formula  functional  remark  thermochemical reaction threshold ΔE(0 K) [eV]
gas-phase ion-pair formation e⁻ + SeH(tBu) → Se(tBu)⁺ + H⁻ + e⁻  B2GP-PLYP-D3(BJ)//ωB97X-D3(BJ)  not checked against measurements  10.99
the gas-phase ion-pair formation e⁻ + Ga(CF3)3 → Ga(CF3)2⁻ + CF3⁺ + e⁻  B2GP-PLYP-D3(BJ)//ωB97X-D3(BJ)  not checked against measurements  9.18
dissociative electron ionisation of an isolated MoO2Br molecule giving neutral MoOBr, O⁺ and 2 outgoing electrons  CCSD(T)//ωB97X-D3(BJ)  not checked against measurements; a large triples correction  19.83
gas-phase ion-pair formation e⁻ + Ru(allyl)Br(CO)2 → RuBr(CO)2⁻ + allyl⁺ + e⁻  r2SCAN-D4//ωB97X-D3(BJ)  not checked against measurements  7.78